DFT results

DFT-r2SCAN gives an In atom (bonded to 5 O; to 6 O without the defect; 2.49 Å from the defect) at an O vacancy holding one H (charge -1; as H on metal; the missing O was bonded to 2 In and 2 Ga; nearest metals Ga at 1.8 Å, Ga at 2.3 Å, In at 2.5 Å, Zn at 3.4 Å and In at 3.5 Å) in amorphous InGaZnO4 (cooled at 270 K/ps) (remark: such values missed their lab check, which had only other elements; a learned potential made the glass; the structure isn't a minimum in HSE06; it may ionize in a larger cell; metals trap two of the electrons, and in HSE06 such forms are almost never as stable as charge +1; includes a lasting rearrangement of the glass; the sign means little, as η is near 1) a ¹¹⁵In nuclear quadrupole coupling constant (C_Q) of 178 MHz and a η (EFG) of 0.99. r²SCAN with semicore states predicts that an In atom (bonded to 5 O at 2.04 to 2.35 Å) in In₂O₃ (amorphous) (pristine, quenched model 1) (remark: such values missed their lab check, which had only other elements; a learned potential made the glass) has a ¹¹⁵In nuclear quadrupole coupling constant (C_Q) of 333 MHz. LAK on r²SCAN geometries predicts that an In atom (bonded to 5 O; to 6 O without the defect; 3.88 Å from the defect) at an O vacancy holding one H (charge +1; as H on metal; the missing O was bonded to 1 In, 1 Ga and 1 Zn; nearest metals Ga at 2.0 Å, Zn at 2.0 Å, In at 2.2 Å, In at 3.2 Å and In at 3.3 Å) in a-In–Ga–Zn–O with cation ratio In:Ga:Zn = 4:2:3 (remark: such values missed their lab check, which had only other elements; a learned potential made the glass; includes a lasting rearrangement of the glass) has a ¹¹⁵In nuclear quadrupole coupling constant (C_Q) of 112 MHz. HSE06 on r²SCAN geometries predicts that an In atom (bonded to 6 O; 3.51 Å from the defect) at an O vacancy holding two H (charge 0; as two H on metals; the missing O was bonded to 1 In, 1 Ga and 1 Zn; nearest metals Zn at 1.9 Å, Ga at 1.9 Å, In at 2.3 Å, Zn at 3.4 Å and Zn at 3.5 Å) in a-In–Ga–Zn–O with cation ratio In:Ga:Zn = 5:1:6 (remark: such values missed their lab check, which had only other elements; a learned potential made the glass) has a ¹¹⁵In nuclear quadrupole coupling constant (C_Q) of 247 MHz. LAK on r²SCAN geometries gives an In atom (bonded to 5 O; 3.88 Å from the defect) at an O vacancy holding two H (charge +2; as one H on metal and a hydroxyl; the missing O was bonded to 1 In, 1 Ga and 2 Zn; nearest metals In at 1.8 Å, Zn at 2.0 Å, Zn at 2.2 Å, Ga at 2.4 Å and Zn at 3.6 Å) in amorphous In-Ga-Zn oxide (In:Ga:Zn = 2:1:1) (remark: such values missed their lab check, which had only other elements; a learned potential made the glass) a ¹¹⁵In nuclear quadrupole coupling constant (C_Q) of -236 MHz. LAK on r²SCAN geometries gives an In atom (bonded to 6 O; 3.62 Å from the defect) at an O vacancy holding two H (charge +2; as one H on metal and a hydroxyl; the missing O was bonded to 3 In and 1 Ga; nearest metals Ga at 1.7 Å, In at 2.3 Å, In at 2.6 Å, In at 2.9 Å and In at 3.3 Å) in a-In–Ga–Zn–O with cation ratio In:Ga:Zn = 3:1:1 (remark: such values missed their lab check, which had only other elements; a learned potential made the glass) a ¹¹⁵In nuclear quadrupole coupling constant (C_Q) of -142 MHz. HSE06 on r²SCAN geometries predicts that an In atom (bonded to 6 O; 3.91 Å from the defect) at an O vacancy (charge 0; the missing O was bonded to 2 In and 1 Zn; nearest metals In at 1.4 Å, In at 2.1 Å, Zn at 2.2 Å, In at 3.2 Å and Zn at 3.3 Å) in amorphous In-Ga-Zn oxide (In:Ga:Zn = 5:1:3) (remark: such values missed their lab check, which had only other elements; a learned potential made the glass) has a ¹¹⁵In nuclear quadrupole coupling constant (C_Q) of 193 MHz. DFT-r2SCAN predicts that an In atom (neighbours O at 2.13, 2.21, 2.23, 2.26 and 2.31 Å; H at 1.82 Å; nearest metal In at 3.06 Å; 1.82 Å from the defect) at interstitial H (charge -1; as H on metal; nearest metals In at 1.8 Å, In at 2.1 Å, Ga at 3.3 Å, Zn at 3.4 Å and In at 3.6 Å) in amorphous In-Ga-Zn oxide (In:Ga:Zn = 2:2:1) (remark: such values missed their lab check, which had only other elements; a learned potential made the glass; usually not the lowest form at this charge) has a ¹¹⁵In nuclear quadrupole coupling constant (C_Q) of -204 MHz and a η (EFG) of 0.48. LAK on r²SCAN geometries gives an In atom (bonded to 6 O; 2.67 Å from the defect) at interstitial H (charge -1; as H on metal; nearest metals Zn at 1.8 Å, In at 1.9 Å, Zn at 2.5 Å, In at 2.7 Å and Ga at 3.3 Å) in amorphous In-Ga-Zn oxide (In:Ga:Zn = 3:1:2) (remark: such values missed their lab check, which had only other elements; a learned potential made the glass; usually not the lowest form at this charge; includes a lasting rearrangement of the glass) a ¹¹⁵In nuclear quadrupole coupling constant (C_Q) of 299 MHz. LAK on r²SCAN geometries gives an In atom (bonded to 5 O at 2.05 to 2.60 Å) in amorphous In-Ga-O with In:Ga = 2:1 (pristine, quenched model 2) (remark: such values missed their lab check, which had only other elements; a learned potential made the glass) a ¹¹⁵In nuclear quadrupole coupling constant (C_Q) of 183 MHz. DFT-r2SCAN predicts that an In atom (bonded to 5 O; to 6 O without the defect; 2.91 Å from the defect) at interstitial H (charge +1; as a hydroxyl; nearest metals Zn at 2.4 Å, In at 2.7 Å, In at 2.7 Å, Zn at 2.8 Å and In at 2.9 Å) in amorphous In-Zn-O with In:Zn = 2:1 (remark: such values missed their lab check, which had only other elements; a learned potential made the glass; includes a lasting rearrangement of the glass) has a ¹¹⁵In nuclear quadrupole coupling constant (C_Q) of 278 MHz and a η (EFG) of 0.55. DFT-r2SCAN gives an In atom (bonded to 5 O and 1 H; to 5 O without the defect; 1.99 Å from the defect) at an O vacancy holding one H (charge -1; as H on metal; the missing O was bonded to 2 In and 1 Ga; nearest metals In at 1.7 Å, In at 1.8 Å, In at 2.1 Å, In at 3.0 Å and In at 3.6 Å) in a-In–Ga–Zn–O with cation ratio In:Ga:Zn = 4:1:1 (remark: such values missed their lab check, which had only other elements; a learned potential made the glass; it may ionize in a larger cell; metals trap two of the electrons, and in HSE06 such forms are almost never as stable as charge +1) a ¹¹⁵In nuclear quadrupole coupling constant (C_Q) of -139 MHz and a η (EFG) of 0.81.